Calculated properties

At the DFT-r2SCAN level, Al₅Sr₃Ba₂Ge in P-6m2, no. 187 (remark: metallic, and in good metals electrons carry most of the heat) shows a bulk/shear modulus ratio of 1.64, a speed of sound (longitudinal) of 4.15 km s⁻¹, a transverse sound velocity of 2.41 km s⁻¹, a Debye-averaged speed of sound of 2.67 km s⁻¹, a Debye temperature θD of 258 K and a minimum phonon thermal conductivity of 0.52 W/(m K).
At the DFT-r2SCAN level, Pb2YSbO6 in C2/m shows a bulk/shear modulus ratio of 2.97, a speed of sound (longitudinal) of 4.93 km s⁻¹, a transverse sound velocity of 2.38 km s⁻¹, a Debye-averaged speed of sound of 2.67 km s⁻¹, a Debye temperature θD of 328 K and a minimum phonon thermal conductivity of 0.91 W/(m K).
According to DFT-r2SCAN, Ta₄PbO₁₁ in R32, no. 155 has a bulk/shear modulus ratio of 4.22, a speed of sound (longitudinal) of 5.23 km s⁻¹, a transverse sound velocity of 2.22 km s⁻¹, a Debye-averaged speed of sound of 2.51 km s⁻¹, a Debye temperature θD of 317 K and a minimum phonon thermal conductivity of 0.97 W/(m K).
At the DFT-r2SCAN level, Pd7Ge in Fm-3m (remark: metallic, and in good metals electrons carry most of the heat) shows a bulk/shear modulus ratio of 4.52, a speed of sound (longitudinal) of 4.55 km s⁻¹, a transverse sound velocity of 1.88 km s⁻¹, a Debye-averaged speed of sound of 2.13 km s⁻¹, a Debye temperature θD of 258 K and a minimum phonon thermal conductivity of 0.77 W/(m K).
According to DFT-r2SCAN, Ta3BC2 in I4/mmm (remark: metallic, and in good metals electrons carry most of the heat) has a bulk/shear modulus ratio of 1.43, a speed of sound (longitudinal) of 6.58 km s⁻¹, a transverse sound velocity of 3.96 km s⁻¹, a Debye-averaged speed of sound of 4.38 km s⁻¹, a Debye temperature θD of 579 K and a minimum phonon thermal conductivity of 1.6 W/(m K).
At the DFT-r2SCAN level, RuNb₂Si₂ in P4/mbm, no. 127 (remark: metallic, and in good metals electrons carry most of the heat) shows a bulk/shear modulus ratio of 1.69, a speed of sound (longitudinal) of 7.20 km s⁻¹, a transverse sound velocity of 4.14 km s⁻¹, a Debye-averaged speed of sound of 4.59 km s⁻¹, a Debye temperature θD of 553 K and a minimum phonon thermal conductivity of 1.4 W/(m K).
At the DFT-r2SCAN level, AlCr₈Ta₃ in P3m1, no. 156 (remark: metallic, and in good metals electrons carry most of the heat) shows a bulk/shear modulus ratio of 2.64, a speed of sound (longitudinal) of 6.01 km s⁻¹, a transverse sound velocity of 3.01 km s⁻¹, a Debye-averaged speed of sound of 3.38 km s⁻¹, a Debye temperature θD of 424 K and a minimum phonon thermal conductivity of 1.2 W/(m K).
According to r²SCAN+rVV10, AgBiTe2 in R-3m has a bulk/shear modulus ratio of 2.64, a speed of sound (longitudinal) of 3.21 km s⁻¹, a transverse sound velocity of 1.61 km s⁻¹, a Debye-averaged speed of sound of 1.81 km s⁻¹, a Debye temperature θD of 175 K and a minimum phonon thermal conductivity of 0.38 W/(m K).